crystal & space group & theory & result \\
\hline
Mg3Ag & P63/mmc & r2SCAN & ρ$_{calc}$ 3.81 g cm⁻³; formation energy ΔE$_{cp}$ relative to the most competing phases 19 meV/atom; cohesion energy 2.11 eV per atom; total DOS at the Fermi energy 0.29 per eV per atom \\
α-quartz-type beryllium difluoride (01$\bar{1}$1) surface & - & r2SCAN & γ$_{surf}$ 0.85 J/m^2 \\